DFT results

We ran LDA on a sheet of SnPt3S2Se6 and found that its calculated widest band gap in the vicinity of the Fermi level is 0.889 eV and its calculated HOMO-LUMO energy gap ΔE_HL is 0.889 eV.

When the Ta_{Zr} defect in ZrRu3C in Pm-3m (1 of 8 replaced) is calculated with MACE-MPA-0 (machine-learned potential), the ΔE_sub is 0.83 eV.

When the neutral Al_{Mn} defect (next to 6 Al, 2 Ga and 4 Mn) in Mn4GaAl3 in Pmmm (vs. pure elements, 32 atoms/cell) is calculated with HSE06 (remark: doubtful: it includes the strain energy of another functional's geometry), the defect formation enthalpy ΔH_f is 0.08 eV.

We ran HSE06 on the neutral V_{O} defect (site 3 of 9) in anhydrous phase B-type Mg14Ge5O24 (periodic cell with 86 atoms) and found that its calculated widest band gap in the vicinity of the Fermi level is 3.788 eV and its calculated HOMO-LUMO energy gap ΔE_HL is 3.788 eV.

We ran rVV10 on WSSe in Pm and found that its atomic volume is 20.0 Å³ per atom.

We ran PBEsol on Li2ZnGeO4 in Pmn21 and found that its calculated E_gap is 3.12 eV.

When C substituting for N (next to 1 Nb, 3 Ta and 2 V) in Ta2NbVN4 in Pmm2 (1 in 16) is calculated with r2SCAN, the density of states within about 0.4 eV of the Fermi energy is 0.253 states/eV per atom.

When the neutral V_{Pd} defect in RbKPdBr4 in Pmmm (periodic cell with 28 atoms) is calculated with r2SCAN, the avg. 1NN radial relaxation around the defect (+ outward, − inward) is -0.103 Å and the maximum displacement of a host atom from its unrelaxed position is 0.309 Å.

When the S_{Cl} defect (site 1 of 2) in Rb2VF2Cl4 in C2/m (1 of 16 replaced) is calculated with r²SCAN+D3(BJ)-ATM, the calculated widest band gap in the vicinity of the Fermi level is 1.106 eV and the calculated HOMO-LUMO energy gap ΔE_HL is 1.106 eV.

We ran r²SCAN+rVV10 on Sc5Co2As in Fmmm and found that its density of states within about 0.4 eV of the Fermi energy is 0.945 states/eV per atom.

We ran SCAN+rVV10 on SrAg2Al2 in I4/mmm and found that its density of states within about 0.2 eV of the Fermi energy is 0.469 states/eV per atom.

We ran r2SCAN on YAu2Al2 in I4/mmm and found that its calculated E_gap is 0.00 eV.

When the (10-11) facet of Mg8Ag6Sn in R-3 (12.8 Å thick film) is calculated with LDA, the electron work function is 4.26 eV.

When the (100) facet of FeAuZn in P4/nmm (11.8 Å thick film) is calculated with HSE06, the density of states within about 0.2 eV of the Fermi energy is 0.283 states/eV per atom, the spin polarization around the Fermi energy is -32.17 % and the largest atomic spin magnetic moment is 3.224 Bohr magnetons.

We ran PBEsol on the (100) surface of La2SbTe3 in P4/nmm (11.1 Å film) and found that its surface energy per unit area is 0.82 J/m^2.

When the (010) facet of Ag2GeTe3 in Cc (13.3 Å thick film) is calculated with PBEsol, the IP is 4.96 eV.

We ran HSE06 on the Ni_{Cu} defect in Ba2CuO2F in R-3m (1 of 7 replaced) (remark: doubtful: the k-points may have missed a band edge, or a crossing of bands) and found that its calculated widest band gap in the vicinity of the Fermi level is 3.422 eV and its calculated HOMO-LUMO energy gap ΔE_HL is 3.422 eV.

We ran vdW-DF2 on Te substituting for I (1-fold site) in RbC2N2I3 in Pmmn (1 in 12) (remark: doubtful: it includes the strain energy of another functional's geometry) and found that its ΔE_sub is 1.07 eV.

When the neutral V_{N} defect in Zr3IrN in Cmcm (vs. pure elements, 30 atoms/cell) is calculated with PET-OMAD-S (machine-learned potential), the defect formation enthalpy ΔH_f is 4.17 eV.

When In3Al2P4Sb in R3m is calculated with HSE06, the calculated E_gap is 1.08 eV.

When the (100) surface of BaNiAuP in P4/nmm (7.7 Å film) is calculated with optB86b-vdW (remark: doubtful: it includes the strain energy of another functional's geometry), the surface energy per unit area is 0.96 J/m^2.

We ran PET-OMat-S (machine-learned potential) on Cd2Mg2STe3 in Cm and found that its atomic volume is 32.4 Å³ per atom.

We ran HSE06 on a sheet of Ga3TeSeS (remark: doubtful) and found that its E_vac − E_CBM is 3.37 eV.

We ran r2SCAN on the (100) facet of InAl2NP2 in Imm2 (3.8 Å thick film) and found that its surface energy per unit area is 0.75 J/m^2.

When the (010) facet of SrSbS2I in P21/m (15.7 Å thick film) is calculated with TASK, the IP is 5.38 eV.

When the Br_{O} defect in cubic NiO (1 of 16 replaced) is calculated with r²SCAN+rVV10 (remark: not the ground state), the M_tot per cell is 31 Bohr magnetons and the largest atomic spin magnetic moment is 1.702 Bohr magnetons.

We ran r2SCAN on the Sb_{Sn} defect in Ag5InSn in P4/mmm (1 of 4 replaced) and found that its lattice parameter a is 4.173 Å, its lattice constant c is 8.130 Å, its mean distance between the dopant and its 8 nearest neighbours is 2.883 Å and its relative change in mean atomic volume is 0.261 %.

We ran r2SCAN on the neutral Si_{Pt} defect (5-fold site) in La2VPt3Si4 in P-4m2 (vs. pure elements, 30 atoms/cell) and found that its defect formation enthalpy ΔH_f is 1.81 eV.

When the (10-10) facet of Mg3Pt2PdGa3 in P-62m (18.1 Å thick film) is calculated with optPBE-vdW (remark: doubtful), the density of states within about 0.2 eV of the Fermi energy is 0.352 states/eV per atom.

We ran r2SCAN on the neutral V_{Zr} defect (4-fold site) in Zr3SiO8 in I-42m (periodic cell with 24 atoms) and found that its calculated widest band gap in the vicinity of the Fermi level is 2.994 eV and its calculated HOMO-LUMO energy gap ΔE_HL is 0.904 eV.

When the neutral H_{i} defect in TaVRh6 in P4/mmm (periodic cell with 32 atoms) is calculated with r2SCAN, the maximum displacement of a host atom from its unrelaxed position is 0.159 Å.

We ran LDA on the (010) facet of orthorhombic IrSi (4.9 Å thick film) (remark: doubtful: it includes the strain energy of another functional's geometry) and found that its surface energy per unit area is 2.53 J/m^2.